First-principles data

## B4TaTi [P6/mmm, no. 191]
DFT (r2SCAN) results
enthalpy of formation: -0.93 eV per atom